| formula | space group | method | result |
|---|---|---|---|
| HfNbB2 | R-3m | DFT-PBEsol | ΔEf -0.6 eV atom⁻¹ |
| TaW2Nb | Pmmm | DFT-PBE | electronic DOS in a window of about ±0.2 eV centered on the Fermi energy 0.713 states/eV per atom; average Fermi velocity 6.509 10⁵ m/s |
| BeHgS2 | R3m | LAK | directionally averaged hole effective mass (harmonic mean) 0.460 mₑ |
| SrB2 | P6/mmm | DFT-r2SCAN | ΔEf 0.1 eV atom⁻¹ |